First-principles data

With DFT-PBE, we obtain for Na2MnTeO6 [P-31c, trigonal] a computed least direct gap of 1.64 eV. Calculations on ordered TlAgTe0.5S0.5 [Pm, monoclinic] with r2SCAN+rVV10 yield a density of 8.48 g/cm³, an energy above competing phases of 24 meV/atom and a cohesive energy of 3.01 eV/atom. Calculations on Tl4CdTe3 [Ibam, orthorhombic] with r2SCAN+rVV10 yield a volume of 31.3 Å³ per atom. With DFT-PBE, we obtain for Ca2Hf5O12 [P1, triclinic] a formation energy of -3.38 eV per atom. Calculations on BiGaO3 [R3c] with DFT-HSE06 yield a computed least direct gap of 4.46 eV. With DFT-r2SCAN, we obtain for Li2MnOS [P4/mmm, tetragonal] a largest atomic moment of 3.89 μB, a magnetisation of 0.00 T and a lead of parallel spins over the best other order of -126 meV per magnetic atom. With r2SCAN+rVV10, we obtain for Sc2InCl4F3 [P2/m] a formation energy of -2.90 eV per atom. Calculations on BC2P [I-42d] with DFT-r2SCAN yield a formation energy of -0.11 eV per atom.